Calculations on orthorhombic ZrGeO4 (Cmmm) (+3% biaxial strain in the (001) plane, other dimensions held) with DD-PBE0 yield a calculated energy gap of 3.28 eV.

Calculations on Ti5Ir (Cmmm) with HISS yield an atomic volume of 16.0 Å^3/atom.

With r2SCAN, we obtain for tetragonal Fr2CdH4 (I4/mmm) (+5.4% shear strain between [001] and [110]) a strain energy of 1.165 meV/atom and a shear stress of 0.342 GPa.

With PBEsol, we obtain for cubic KBaAs (F-43m) an E_form of -0.76 eV per atom.

With MACE-MPA-0 (machine-learned potential), we obtain for tetragonal Hg2AuCu (P4/mmm) a highest Γ-point phonon frequency of the simulation cell of 136.4 1/cm.

With r2SCAN, we obtain for cubic YIn3N4 (P-43m) an E_form of -0.46 eV per atom.

Calculations on Cs2MgIBr3 (Immm) with PET-OMAD-S (machine-learned potential) yield a shear sound speed (polycrystalline) of 1.316 km s⁻¹ and a Debye temperature from elastic wave velocities of 129.7 K.

With PBEsol, we obtain for Be2Si2P3As (C2) (remark: without LO-TO splitting) a top zone-centre optical mode of 600 1/cm.

With PBEsol, we obtain for cubic AuIn2 (Fm-3m) (remark: without LO-TO splitting) a top zone-centre optical mode of 121 1/cm.

Calculations on orthorhombic Cs2PdSe2 (Immm) with PET-OMAD-S (machine-learned potential) yield a frequency of the lowest Γ-point optical mode (negative values denote imaginary frequencies) of 47.45 1/cm, an isotropic average of the lattice thermal conductivity tensor at 300 K of 1.499 W m⁻¹ K⁻¹ and an isotropic average of the lattice thermal conductivity tensor at 300 K in the absence of isotopic disorder of 1.507 W m⁻¹ K⁻¹.

Calculations on orthorhombic GeSiO4 (Cmmm) with PBEsol yield an isotropic shear modulus μ (Hill approximation) of 166.1 GPa, a modulus of elasticity (Hill average) of 411.5 GPa, a Poisson's ratio (Voigt–Reuss–Hill average) of 0.238, a longitudinal wave velocity of the polycrystalline aggregate of 9.566 km s⁻¹ and a shear sound speed (polycrystalline) of 5.607 km s⁻¹.

Calculations on tetragonal BaPtSn3 (I4mm) with SevenNet-0 (machine-learned potential) yield an atomic volume of 27.8 Å^3/atom.